First-principles data

Task: estimate the WC result for the neutral Si vacancy (V_Si) in B2 RuSi (32-atom cell, Si-rich) (remark: doubtful: it includes the strain energy of another functional's geometry).
Answer: formation energy E_f 1.61 eV

Task: estimate the DFT-PBEsol result for a (100)-oriented ZnNiAs2Te2 surface (Pmn2_1, No. 31) (6.5 Å film).
Answer: DOS within ~0.2 eV of E_F 0.750 states/eV per atom

Task: estimate the DFT-PBEsol result for the neutral Ta vacancy (V_Ta) in TaSiC2 (P3m1, No. 156) (36-atom cell).
Answer: DOS within ~0.4 eV of E_F 0.259 states/eV per atom

Task: estimate the vdW-DF2 result for the (100) surface of LaIrSi3 (I4mm) (8.6 Å film) (remark: doubtful: it includes the strain energy of another functional's geometry).
Answer: surface energy σ 0.94 J m⁻²

Task: estimate the DFT-PBEsol result for the (11-20) surface of Pb4S3Se (R-3m) (10.5 Å film).
Answer: E_vac − E_F 4.38 eV

Task: estimate the DFT-PBEsol result for the (100) surface of LaIrGe3 (I4mm) (8.8 Å film).
Answer: surface energy σ 1.16 J m⁻²

Q: What does WC give for a (100)-oriented MoWGe2Si2 surface (C2/m, No. 12) (16.0 Å film)?
A: The E_vac − E_F is 4.49 eV.

Task: estimate the DFT-PBEsol result for a (100)-oriented CuNiCo2 surface (I4/mmm, No. 139) (5.1 Å film).
Answer: mean nearest-neighbor separation 2.416 angstrom, vertical distance between the film's topmost and bottommost nuclei 3.495 angstrom and closest atom–atom distance 2.401 angstrom